Computed values

Task: estimate the r2SCAN+rVV10 result for the etch step Cl(g) → Cl (on the site's own Si), with the surface's Si-Si and Si-Si (the named bond) parted (the first reaction of Cl• near the Si-Si back bond of (*Si)2SiCl2; once the site has reacted with 1 Cl2) on Si(111) with every top Si atom bearing a single Cl (surface area of 1.15 nm² per cell) (remark: this method missed its lab check on barriers; an adsorbed atom starts beneath the surface; another bond may react more easily; includes the strain of a crowded layer; semilocal DFT tends to lower or remove radicals' barriers).
Answer: activation barrier (from the adsorbed state) 0.28 eV

Q: What does rev-vdW-DF2//r2SCAN+rVV10 give for the reaction Si2H6(g) → Si2H5* + H* (dissociative adsorption) at the two atoms of one dimer (bare Ge and bare Ge) on clean Si(001)-(2×1) (A = 2.36 nm² per surface cell) (remark: r2SCAN+rVV10 missed its lab check on barriers)?
A: The activation barrier (from the adsorbed state) is 0.63 eV, the transition-state energy (relative to the separated reactants) is 0.05 eV, the reverse barrier is 1.65 eV and the overall barrier (largest rise from any state to a later one) is 0.63 eV.

Q: What does rev-vdW-DF2//r2SCAN+rVV10 give for the etch step (*O)3Si(OH) + H2O(g) + H2O(g) → (*O)2Si(OH)2 + *OH + H2O(g) (H2O breaking the Si-O back bond, with a second H2O as the proton's relay) on α-cristobalite SiO2(101) with 4.9 single silanols per nm² (1.63 nm² cell) (remark: r2SCAN+rVV10 missed its lab check on barriers; a higher saddle may lie on the way)?
A: The activation barrier (from the adsorbed state) is 1.68 eV, the transition-state energy (relative to the separated reactants) is 0.26 eV and the reverse barrier (from the adsorbed products) is 0.19 eV.

Q: What does rev-vdW-DF2//r2SCAN+rVV10 give for the reaction H* + H* → H2(g) (recombinative desorption) at two bonded surface atoms (Ga-H and N-H) on otherwise clean GaN(11-20) (1.14 nm² cell) (remark: r2SCAN+rVV10 missed its lab check on barriers)?
A: The activation barrier is 2.04 eV and the reverse barrier (from the adsorbed products) is 1.05 eV.

Q: What does HSE06-D3(BJ)//r2SCAN+rVV10 give for the reaction RuCpEt(CO)2 → Ru(C5H5)Et(CO)* + CO (RuCpEt(CO)2 = dicarbonyl(cyclopentadienyl)(ethyl)ruthenium) on amorphous Si3N4 with 4.3 NH2 and 4.3 NH per nm² (1.16 nm² cell) (remark: r2SCAN+rVV10 missed its lab check on barriers; an approximate top, which may be no true saddle; its edge-sharing tetrahedra may be unusually reactive; one patch of a glass that a learned potential made; the slab has a lower form)?
A: The activation barrier (from the adsorbed state) is 2.24 eV and the transition-state energy (relative to the separated reactants) is 1.33 eV.